1. Fe3Cu (space group Pmm2): BEEF-vdW density of states N(E) averaged over approximately EF ± 0.4 eV 1.018 states/eV per atom, spin polarization near the Fermi level -29.06 %, largest atomic spin magnetic moment 2.360 Bohr magnetons
2. Cd5Hg2Te7 (space group R3m), -1.5% biaxial strain in the (0001) plane: r²SCAN volume per atom 34.7 Å3/atom
3. lanthanum yttrium oxide LaYO3 (space group R-3), at a pressure of 6 GPa: HSE06 volumetric change -4.542 %
4. Rh8Ir (space group I4/mmm), at 4 GPa: r²SCAN volume per atom 13.6 Å3/atom
5. Ti2Co3Ni2Al3 intermetallic (space group P4mm): PET-OMat-S (machine-learned potential) compression modulus 159 GPa
6. lithium platinum hydride Li2PtH6 (space group Fm-3m), under uniaxial strain of -1% in the [110] direction: DD-RSH-CAM calculated energy gap 4.51 eV
7. La2AsTe (space group P63/mmc): PBEsol compression modulus 66 GPa
8. NbW8 intermetallic (space group I4/mmm): PBEsol volume per atom 15.9 Å3/atom
9. La4PdAg3 intermetallic (space group Pmm2), under biaxial strain of -1.5% in the (001) plane: r²SCAN maximum distance from La to its first-shell neighbors 3.461 Å, relative change in the (001) interplanar spacing 2.188 %
10. potassium gold arsenide K5AuAs2 (space group R-3m): r²SCAN me* 0.25 m_0
11. Ti4FeRh intermetallic (space group P4/mmm), under uniaxial strain of -1% in the [110] direction: r²SCAN calculated energy gap 0.00 eV
12. cesium potassium selenide CsKSe (space group P4/nmm), at the lattice parameters of CsTlSe: PBEsol hole conductivity effective mass (directional harmonic mean) 1.376 m_0, median photon energy hν for optical transitions 5.234 eV